WS2O (space group #123) by TPSS → density of electronic states g(E) within roughly 0.4 eV on either side of the Fermi level 0.302 states/eV per atom
Ru2PbO6 (space group #162), neutral Kr in an interstitial position, 27 atoms/cell by PBEsol → calculated highest occupied to lowest unoccupied eigenvalue gap 0.000 eV
Ca2Pt7CuP3 (space group I-4m2), neutral Cu interstitial, 26-atom cell, from the pure elements by r²SCAN → formation energy E_f 0.68 eV
RhRuNbSc (space group #216), neutral Sc on the Ru site, 32 atoms/cell by r²SCAN+SOC → density of electronic states g(E) within roughly 0.4 eV on either side of the Fermi level 0.825 states/eV per atom
PdCaO3 (space group #63), substitutional S on the O site (5-fold site), 1 out of 30 by PBEsol → calculated maximum gap around the Fermi energy 0.671 eV, calculated highest occupied to lowest unoccupied eigenvalue gap 0.671 eV
Pd3Au3Ga2 (space group P-62m) by PET-MAD-S 1.6 (machine-learned potential) → c44 49.56 GPa, ν_VRH 0.386, longitudinal acoustic velocity (polycrystalline average) 3.567 km s⁻¹, polycrystalline shear wave velocity 1.540 km s⁻¹, elastic-constant Debye temperature TD 206.3 K
CsO2Cl (space group Cmcm), (100) surface, 16.2 Å film by PBEsol → surface energy per unit area 0.19 J/m2
MgZn2O3 (space group P-3m1), (11-20) surface, 9.0 Å film by TM → electron affinity 4.25 eV
Pd7ZrAs2 (space group #139) by r²SCAN → density of electronic states g(E) within roughly 0.4 eV on either side of the Fermi level 0.414 states/eV per atom
NbMoN (space group P4/nmm), (100) surface, 6.1 Å film by PET-OMat-S (machine-learned potential) → surface energy per unit area 2.58 J/m2
In2Sc4YN7 (space group #12), substitutional Lu on the Sc site (site 1 of 2), 25% Lu-doped by N12 → calculated maximum gap around the Fermi energy 0.824 eV, calculated highest occupied to lowest unoccupied eigenvalue gap 0.824 eV
(10-10) Ga2InRhSc4 surface (space group #166), 4.1 Å thick layer by HSE12s → density of electronic states g(E) within roughly 0.2 eV on either side of the Fermi level 0.768 states/eV per atom
ZnAu2Pd9 (space group #123), substitutional Pt on the Pd site (site 2 of 4), 1 out of 36 by r²SCAN+D3(BJ)-ATM → density of electronic states g(E) within roughly 0.4 eV on either side of the Fermi level 0.985 states/eV per atom
La6Ge3I5 (space group #2), neutral La-site vacancy (next to 4 Ge and 2 I), 28-site supercell, all Δμ = 0 relative to the elemental phases by MACE-MPA-0 (machine-learned potential) → formation energy E_f 3.83 eV
Ge3N4, thin film exposing the (0001) face, around 8 Å in thickness by HSE06 → electron affinity 4.77 eV
WV3Ta2 (space group #166), neutral vanadium on the W site, 24 atoms/cell by r²SCAN → density of electronic states g(E) within roughly 0.4 eV on either side of the Fermi level 0.960 states/eV per atom